crystal	space group	case	functional	remark	result
the aqueous cleavage of the Al-O bond of Al(OH)2(H2O)-OSi(OH)3 (a cluster model of a silicate of Al) by water (helped by NH3)	-	3 further explicit waters, etchant at 1 mol/L, hydrolysis	ωB97M-V/SMD//B3LYP-D4	this method missed its lab check; the metal has fewer neighbors than in many solids, so may react far more easily than its film; the metal may hold too few waters; ωB97M-V's barriers on metals are below measured ones; forms with a further bridge, which can be much lower, were left out	contribution of the gas-phase electronic energy to Δ‡G at T = 25 °C 47.8 kJ mol⁻¹; continuum solvation correction ΔΔG_solv to the free-energy barrier at 25 °C 35.0 kJ mol⁻¹; ZPE correction to the activation free energy at 25 °C -11.9 kJ mol⁻¹; thermal enthalpy term ΔH‡_therm of the Gibbs energy of activation at 25 °C -0.4 kJ mol⁻¹; entropic contribution (−TΔS‡) to the Gibbs free energy of activation at 25 °C -0.6 kJ mol⁻¹
reaction TiCpCl3* → Ti(cyclo[CCHCHCHCH])Cl3* + H* on Al-terminated Al3Ti(110) precovered with 7.1 CH3 per nm²	-	1.4 nm² cell	RPBE//rev-vdW-DF2	the layer has a lower arrangement that the search missed; the search may have missed a lower arrangement of the layer; the layer is metastable	apparent activation energy relative to the gas-phase reactant 4.08 eV
ZnO:I (P6_3mc, N_I = 5.9×10²⁰ cm⁻³, substitutional on 1.39% of the O sublattice)	-	periodic array of neutral dopants, at the undoped r2SCAN lattice, no spin-orbit coupling	TASK on r2SCAN geometries	not checked against measurements	εF − εc for the undoped host with a jellium background at matched electron concentration 0.793 eV
grain-boundary Ti in fcc Al (Σ19 symmetric tilt, (331) plane, [1-10] axis)	-	substituting for Al 1.3 Å from the boundary plane, one solute atom per 0.87 nm²	r2SCAN	this method missed its lab check; may depend on the cell's size	segregation energy ΔE_seg from a bulk Al substitutional site (negative if bound) 0.57 eV
bare monoclinic HfO2(001)	-	O atom (bonded to H and O; donating an H bond to O) of intact adsorbed H2O2, coverage 0.95 per nm²	r2SCAN ΔSCF on r2SCAN+rVV10 geometries	its lab check passed, but had no case like this; the surface is metastable, as it has a lower form; at best metastable, as a reacted form is lower; a bond of the surface opens	initial-state term of ΔEB(O 1s) relative to the substrate line 2.08 eV
the reaction CH3CH2CH2* → CH3CHCH2* + H* on Sc/Si-terminated ScSi(010) (axes c < a < b)	-	-	rev-vdW-DF2	-	C–H distance in the transition state, breaking bond 1.74 angstrom; abs(ν_imag) at the TS, rigid slab 393 cm⁻¹; net QTAIM charge on the adsorbate in the transition state -0.68 e; E_ZPE(TS) − E_ZPE(IS) -0.15 eV
In-Ga-Zn oxide (amorphous, 2:1:1 metal atomic ratio)	-	Zn atom (bonded to 4 O; 3.56 Å from the defect) at an O vacancy holding one H (charge +1; as H on metal; the missing O was bonded to 1 In and 2 Ga; nearest metals Ga at 1.7 Å, Ga at 2.2 Å, In at 2.3 Å, In at 3.0 Å and Zn at 3.4 Å)	HSE06 on r2SCAN geometries	such values missed their lab check; a learned potential made the glass	C_Q (e²qQ/h) of ⁶⁷Zn -30.4 MHz
cubic palladium	Fm-3m, #225	one fluorine atom captured by a single vacancy, F next to 12 Pd	r2SCAN	run without spin, though r2SCAN would give the crystal moments; rough, from a coarse k-mesh	trace of the relaxation volume tensor -2.7 Å^3